DFT results

Formula & Case & Method & Remark & Result \\
\hline
amorphous InGaO_x (In/Ga = 3/1) & O atom (bonded to 2 In and 1 Ga; to 2 In and 2 Ga without the defect; 2.32 Å from the defect) at an O vacancy (charge +2; the missing O was bonded to 2 In and 2 Ga; nearest metals Ga at 2.2 Å, Ga at 2.3 Å, In at 2.3 Å, In at 2.4 Å and Ga at 3.6 Å) & LAK on r²SCAN geometries & such values missed their lab check; a learned potential made the glass & C_Q (e²qQ/h) of ¹⁷O 3.82 MHz \\
SiO$_2$ film on the Si(111) substrate & Si atom (bonded to 3 O at 1.62 to 1.65 Å and 1 Si at 2.33 Å; 1.5 Å from the defect's centre; 1.7 Å into the amorphous SiO2 from the interface) at an O vacancy (charge 0; 2.5 Å into the amorphous SiO2 from the interface) in a stack & PBEsol ΔSCF on HSE06 geometries & atoms' shifts narrowly missed their lab check; one small model of the interface; the frozen core made Si's shifts 12% too large in test molecules & Si 2p BE shift vs. the same atom without the defect -0.59 eV; initial-state component of the Si 2p CLS vs. the same atom in the defect-free cell -0.24 eV; final-state relaxation contribution to the Si 2p BE shift vs. the same atom with no defect -0.35 eV \\